Computed values

Within PBEsol, N at the coincidence interface between Ru(0001) and β-Si₃N₄(0001) (areal solute density 1/1.58 nm⁻², commensurate 25:3 surface cells, θ = 30°, ε(Si₃N₄) = 2.6%, 2.6%) (remark: the same calculation in r2SCAN missed its lab check; an idealized interface, with no sites tried inside the Si3N4) is found to have a Rice-Wang change in the work of separation per solute atom (negative if embrittling) (solute on the Ru fracture surface) of -1.00 eV.
a single gas-phase pair of neutral H and La atoms (lowest potential curve found, separated-atom asymptote set to zero) was studied in scalar-relativistic r2SCAN (remark: not checked against measurements; r2SCAN's free La atom has a configuration that isn't the lowest in CCSD(T)), where its interaction energy (1 Å apart) equals 12.91 eV, its interaction energy (1.1 Å apart) equals 7.741 eV, its interaction energy (1.2 Å apart) equals 4.331 eV, its interaction energy (1.3 Å apart) equals 2.031 eV, its interaction energy (1.4 Å apart) equals 0.362 eV and its interaction energy (1.5 Å apart) equals -0.812 eV.
SiH₄ on N(CH₃)₂-covered C54 TiSi₂(111) (Si-terminated, initially 3.7 N(CH₃)₂/nm²) (supercell area of 1.36 nm²) was studied in RPBE//rev-vdW-DF2 (remark: the same calculation in rev-vdW-DF2 missed its lab check on clean surfaces; an adsorbed state may be short-lived; it may split as it lands), where its adsorption energy (negative if bound) equals 0.15 eV.
orthorhombic GePtSc (Pnma, no. 62) (r²SCAN meta-GGA geometry, axes labelled c, a, b from longest to shortest) was studied in PBEsol, where its product ρλ of resistivity and mean free path (constant mean free path, along a) equals 19.1 ×10⁻¹⁶ Ω m², its product ρλ of resistivity and mean free path (constant mean free path, along b) equals 11.7 ×10⁻¹⁶ Ω m², its product ρλ of resistivity and mean free path (constant mean free path, along c) equals 27.6 ×10⁻¹⁶ Ω m² and its product ρλ of resistivity and mean free path (constant mean free path, from the conductivity's mean over directions) equals 17.3 ×10⁻¹⁶ Ω m².
rs-Zn₀.₆₇Mg₀.₃₃O with 16.7 cation% Be (zero stress, one Zn₂₄Mg₁₆Be₈O₄₈ special quasirandom structure (SQS)) was studied in LDA (remark: the same calculation in HSE06 missed its lab check), where its theoretical band gap (counting any defect levels) equals 2.08 eV.
Within RPBE ΔSCF on r2SCAN+rVV10 geometries, an O atom (in OS; bonded to S, and to Ru of the surface) of reacted SOCl2 (split into OS (on Ru) and 2 × Cl (on Ru)) on clean Ru(0001) surface (adsorption density 0.99 nm⁻²) (remark: not checked against measurements; other products may be lower) is found to have a core-level O 1s binding-energy shift (relative to O bonded to S in gaseous SOCl2, after adding the adsorbate-free surface's work function) of -4.31 eV.
Within scalar-relativistic PBE0, a single gas-phase pair of neutral Kr and Ta atoms (head-on impact, CM-frame energies, lowest electronic state obtained) (remark: not checked against measurements; lacks spin-orbit coupling, which matters here) is found to have a distance of closest approach (at 1 eV) of 2.364 Å, a distance of closest approach (at 3 eV) of 2.079 Å, a distance of closest approach (at 10 eV) of 1.778 Å, a distance of closest approach (at 30 eV) of 1.493 Å and a distance of closest approach (at 100 eV) of 1.187 Å.
the NH₂ adlayer on the Al-terminated Al₃Ti(110) surface (supercell area of 1.4 nm²) was studied in rev-vdW-DF2 (remark: not checked against measurements; the surface itself rearranges), where its mean formation energy per adsorbate (8.6 per nm², against NH3(g) and H2(g)) equals -0.79 eV, its mean formation energy per adsorbate (10.0 per nm², against NH3(g) and H2(g)) equals -0.76 eV and its mean formation energy per adsorbate (11.4 per nm², against NH3(g) and H2(g)) equals -0.73 eV.